Within r²SCAN+rVV10, the (100) surface of CdBe4Te5 [I-4] is found to have a surface energy of 0.67 J/m2.
The Cu_i defect in CoNi2 [Immm, #71] was studied in DFT-r2SCAN (remark: with one Ni atom pushed out of its site, with the framework broken), where its binding energy of one added Cu atom equals -4.49 eV.
Within DFT-r2SCAN, LaRh2Ge2 [I4/mmm, #139] is found to have a shear modulus of 70 GPa and a Young's modulus of 176 GPa.
Ti8C2N3 [R-3m, #166] was studied in DFT-r2SCAN, where its volume equals 11.8 Å³/atom.